Computed values

1. [Pb(NH<sub>3</sub>)(OH)(H<sub>2</sub>O)<sub>2</sub>]⁺ in aqueous solution, distorted seesaw, singlet: B3LYP-D4/C-PCM with no outer waters d(Pb–NH3) 2.476 Å, Pb–OH bond length 2.233 Å, shortest lead–water bond length 2.661 Å, greatest lead–oxygen bond length to an aqua ligand 2.668 Å